First-principles data

[r2SCAN] AlTa4S8 (P6_3/mmc, No. 194): V/N = 17.9 Å^3/atom
[r2SCAN] SrBi2F8 (C2/m, No. 12): V/N = 14.3 Å^3/atom
[r2SCAN] Sc2RhAu (P4/mmm, No. 123): V/N = 18.0 Å^3/atom
[r2SCAN] Y3Fe (Cmcm, No. 63): V/N = 27.3 Å^3/atom
[r2SCAN] CuGa3Cr8Se16 (P-4m2): V/N = 21.1 Å^3/atom
[r2SCAN] La3PdAg3 (Imm2, No. 44): V/N = 26.7 Å^3/atom
[r²SCAN+rVV10] Ce3Au3Bi4 (I-43d, No. 220): V/N = 27.0 Å^3/atom
[r²SCAN+rVV10] K3Y2AcSe6 (C2/m, No. 12): V/N = 30.4 Å^3/atom
[r²SCAN+rVV10] La4P3F (Cmmm, No. 65): V/N = 25.5 Å^3/atom
[r2SCAN] VFe4Rh (Cmmm, No. 65): V/N = 12.6 Å^3/atom
[r2SCAN] MgAl2(PO4)2(OH)2·8H2O (P-1, No. 2): V/N = 8.0 Å^3/atom
[r²SCAN+U] Fr3UBr6 (P21/c): V/N = 48.1 Å^3/atom
[r2SCAN] Sr3NiC4 (C2/m, No. 12): V/N = 18.1 Å^3/atom
[r²SCAN+rVV10] TlNpBr4 (C2/c, No. 15): V/N = 36.1 Å^3/atom
[r²SCAN+rVV10] C14H14BrNO (P-1, No. 2): V/N = 9.6 Å^3/atom
[r2SCAN] K4Sc3RuO8 (R-3m, No. 166): V/N = 13.4 Å^3/atom